{"formula": "ordered Nb0.5Ta0.5Si", "sg": "Amm2", "xc": "PBE", "average volume per atom [Å3/atom]": 16.1}